Simulation summary

According to DFT (r2SCAN), Ni substituting for Co in Fe3CoP4 in Pm (1 in 4) (remark: doubtful: the average over energy may be far from the value at the Fermi level itself, and can even change the other way) has a spin polarisation near the Fermi level of 20.54 %.
According to WC, Ag2TlInS4 in I-4 has a shear modulus (Hill average) of 13.71 GPa, a Young's modulus (Hill average) of 38.33 GPa, a highest zone-centre vibration of the computed cell of 299.7 cm⁻¹, a Poisson's ratio (Hill average) of 0.398, a longitudinal speed of sound in a polycrystal of 3.809 km/s and a transverse speed of sound in a polycrystal of 1.571 km/s.
According to hybrid DFT (HSE06), In2Al3PAs4 in I-4m2 has a calculated widest gap near the Fermi level of 1.748 eV and a calculated gap between filled and empty levels of 1.748 eV.
According to r2SCAN+rVV10, zinc at the gallium position in GaAl3P3Sb in P3m1 (1 of 4 replaced) (remark: doubtful: the moment doesn't fit the electron count, so bands are partly filled on this k-mesh) has a net spin moment of the cell of 0.556 μB and a largest spin moment on one atom of 0.072 μB.
At the DFT-LDA level, a neutral molybdenum-on-titanium antisite (next to 3 Ge, 1 Mo and 2 Si) in Ti5Mo5Ge3Si3 in Cm (32-atom host supercell) shows a density of states within about 0.4 eV of the Fermi level of 0.634 states/eV per atom.
According to DFT-LDA, a neutral silicon vacancy defect (site 2 of 4) in Si7C3 in I-4m2 (C-rich case, periodic cell with 50 atoms) (remark: doubtful: it includes the strain energy of another functional's geometry) has a defect formation energy of -2.79 eV.
According to DFT-LDA, TiTe in Pnma has a density of states within about 0.2 eV of the Fermi level of 0.748 states/eV per atom.
According to DFT (r2SCAN), iron at the molybdenum position in alpha-MoO3 in Pnma (dopant: Fe, 25%) has a net spin moment of the cell of 2 μB and a largest spin moment on one atom of 1.432 μB.